Computed values

## Mg2Si [Fm-3m], (110) surface, 8.9 Å film
DFT (PBEsol) results
electron affinity (EA): 3.36 eV

## Sb4Se3Te3, S substituting for Se (6-fold site) in a sheet, 1 in 6
PBE0@PBE results
electron affinity (EA): 4.14 eV

## Al2O3 [Pnnm], (010) surface, 19.4 Å film
DFT (PBE) results
electron affinity (EA): 4.20 eV
experiment: Al2O3 (amorphous): electron affinity = 3 eV

## silicon phosphide (SiP), sheet
SCAN results
electron affinity (EA): 3.91 eV

## aluminum antimonide (AlSb), (110)-oriented surface, 4.4 Å thick film
DFT (PBE) results
electron affinity (EA): 3.70 eV
experiment: electron affinity = 3.6 eV (single crystal, (110) face, 300 K)

## tin monoxide (SnO) [Pmn21], sheet, number of layers: 2
PBEsol+D3 results
electron affinity (EA): 3.27 eV
experiment: SnO (P4/nmm): electron affinity = 3.8 eV (printed film about 4 nm thick, UPS)

## rubidium lithium rhodium chloride (Rb2LiRhCl6) [P-3m1], (10-10)-oriented surface, 17.9 Å thick film
BLYP results
electron affinity (EA): 3.30 eV

## aluminum tantalate (AlTaO4), (001) film, approximately 10 Å thick
HSEsol results
electron affinity (EA): 3.52 eV

## indium aluminum gallium phosphide (In3AlGaP5) [Cm], (010)-oriented surface, 6.0 Å thick film
HSE06@PBE results
electron affinity (EA): 4.60 eV

## Ba3P4 [Fdd2], (010) surface, 13.8 Å film
PBE+D4 results
electron affinity (EA): 2.16 eV

## germanium (Ge), (111)-oriented surface, 16.3-Å-thick slab passivated with hydrogen
DFT (r2SCAN) results
electron affinity (EA): 3.80 eV

## AlBN2 [P3m1], (11-20) surface, 8.6 Å film
PBEsol+D3(BJ) results
electron affinity (EA): 2.46 eV